Simulation summary

formula, symmetry, system, functional, remark, relative energy vs. the R-3 ordering with 61% heteroatomic pairs [meV per atom]
LaYO3, R-3, R-3 order with 56% unlike pairs, DFT-r2SCAN, doubtful: a label or description may not fit the structure that was computed, -7.006